Calculated properties

N at the fcc Cu Σ7(111) twist grain boundary, areal solute density 1/1.16 nm⁻²
functional: DFT (r2SCAN)
remark: not checked against measurements
surface segregation energy from an interstitial site in bulk Cu, solute at its most stable site on either fracture surface (negative if bound): -0.69 eV